Calculated properties

Crystal, Symmetry, Case, Method, Remark, "Equilibrium activation energy for diffusion by the N vacancy mechanism, relative to its most stable site (Zr-rich limit) [eV]", "Q (V_N mechanism, equilibrium, N-rich, from the most stable site) [eV]"
cubic zirconium nitride, Fm-3m, "Ga in solid solution, Δμi ≤ 0 and vacancy E_f ≥ 0 as the only bounds on the rich limits, no limits from other compounds", optB86b-vdW on r²SCAN geometries, the same calculation in r2SCAN missed its lab check, 3.06, 10.42